According to Boltzmann equation in r²SCAN+U, ilmenite-type ZnTiO3 (R-3) (temperature: 300) has a mean lattice thermal conductivity in r2SCAN+U at 300 K of 6.40 W/(m K), a lattice thermal conductivity in its worst direction at 300 K by the Boltzmann equation in r2SCAN+U of 5.56 W/(m K), a ratio of the best direction's lattice thermal conductivity to the worst's at 300 K by the Boltzmann equation in r2SCAN+U of 1.21, a mean width of the phonons, as a share of their frequency, at 300 K by the Boltzmann equation in r2SCAN+U of 3.11 % and a share of the lattice thermal conductivity that is tunnelling between modes at 300 K by the Boltzmann equation in r2SCAN+U of 8.56 %.
At the Boltzmann equation in r²SCAN+U level, orthorhombic LaMoO3 (No. 62) (temperature: 300) (remark: without scattering by spins) shows a mean lattice thermal conductivity in r2SCAN+U at 300 K of 5.24 W/(m K), a lattice thermal conductivity in its worst direction at 300 K by the Boltzmann equation in r2SCAN+U of 5.01 W/(m K) and a ratio of the best direction's lattice thermal conductivity to the worst's at 300 K by the Boltzmann equation in r2SCAN+U of 1.08.
According to Boltzmann equation in r²SCAN+U, monoclinic MnVO4 (No. 15) (temperature: 300) (remark: without scattering by spins) has a mean lattice thermal conductivity in r2SCAN+U at 300 K of 8.17 W/(m K), a lattice thermal conductivity in its worst direction at 300 K by the Boltzmann equation in r2SCAN+U of 4.49 W/(m K) and a ratio of the best direction's lattice thermal conductivity to the worst's at 300 K by the Boltzmann equation in r2SCAN+U of 2.53.
According to Boltzmann equation in r²SCAN+U, double perovskite Ca2CoTaO6 (temperature: 300) has a mean lattice thermal conductivity in r2SCAN+U at 300 K of 7.56 W/(m K), a lattice thermal conductivity in its worst direction at 300 K by the Boltzmann equation in r2SCAN+U of 7.33 W/(m K), a ratio of the best direction's lattice thermal conductivity to the worst's at 300 K by the Boltzmann equation in r2SCAN+U of 1.09, a mean width of the phonons, as a share of their frequency, in r2SCAN+U at 300 K of 1.6 % and a share of the lattice thermal conductivity that is tunnelling between modes at 300 K by the Boltzmann equation in r2SCAN+U of 6.50 %.
At the Boltzmann equation in r²SCAN+U level, LuWO4 (P-1) (temperature: 300) shows a mean lattice thermal conductivity in r2SCAN+U at 300 K of 4.89 W/(m K), a lattice thermal conductivity in its worst direction at 300 K by the Boltzmann equation in r2SCAN+U of 4.39 W/(m K), a ratio of the best direction's lattice thermal conductivity to the worst's at 300 K by the Boltzmann equation in r2SCAN+U of 1.20, a mean width of the phonons, as a share of their frequency, in r2SCAN+U at 300 K of 1.9 % and a share of the lattice thermal conductivity that is tunnelling between modes at 300 K by the Boltzmann equation in r2SCAN+U of 5.85 %.
According to Boltzmann equation in r²SCAN+U, triclinic RbCu5V3O13 (No. 2) (temperature: 300) (remark: without scattering by spins) has a mean lattice thermal conductivity in r2SCAN+U at 300 K of 1.78 W/(m K), a lattice thermal conductivity in its worst direction at 300 K by the Boltzmann equation in r2SCAN+U of 1.26 W/(m K) and a ratio of the best direction's lattice thermal conductivity to the worst's at 300 K by the Boltzmann equation in r2SCAN+U of 1.70.
According to Boltzmann equation in r²SCAN+U, Mg2Ni3O8 (R-3m) (temperature: 300) has a mean lattice thermal conductivity in r2SCAN+U at 300 K of 33.65 W/(m K), a lattice thermal conductivity in its worst direction at 300 K by the Boltzmann equation in r2SCAN+U of 12.21 W/(m K), a ratio of the best direction's lattice thermal conductivity to the worst's at 300 K by the Boltzmann equation in r2SCAN+U of 3.63, a mean width of the phonons, as a share of their frequency, at 300 K by the Boltzmann equation in r2SCAN+U of 0.54 % and a share of the lattice thermal conductivity that is tunnelling between modes at 300 K by the Boltzmann equation in r2SCAN+U of 0.81 %.
At the Boltzmann equation in r²SCAN+U level, rhombohedral Gd3CuO6 (No. 148) (temperature: 300) (remark: without scattering by spins) shows a mean lattice thermal conductivity in r2SCAN+U at 300 K of 6.03 W/(m K), a lattice thermal conductivity in its worst direction at 300 K by the Boltzmann equation in r2SCAN+U of 4.87 W/(m K) and a ratio of the best direction's lattice thermal conductivity to the worst's at 300 K by the Boltzmann equation in r2SCAN+U of 1.36.
According to Boltzmann equation in r²SCAN+U, rhombohedral Li4CrCl6F (No. 160) (temperature: 300) (remark: without scattering by spins) has a mean lattice thermal conductivity in r2SCAN+U at 300 K of 2.08 W/(m K), a lattice thermal conductivity in its worst direction at 300 K by the Boltzmann equation in r2SCAN+U of 1.70 W/(m K) and a ratio of the best direction's lattice thermal conductivity to the worst's at 300 K by the Boltzmann equation in r2SCAN+U of 1.67.
At the Boltzmann equation in r²SCAN+U level, rhombohedral MgNi4O8 (No. 166) (temperature: 300) (remark: without scattering by spins) shows a mean lattice thermal conductivity in r2SCAN+U at 300 K of 31.33 W/(m K), a lattice thermal conductivity in its worst direction at 300 K by the Boltzmann equation in r2SCAN+U of 15.08 W/(m K) and a ratio of the best direction's lattice thermal conductivity to the worst's at 300 K by the Boltzmann equation in r2SCAN+U of 2.62.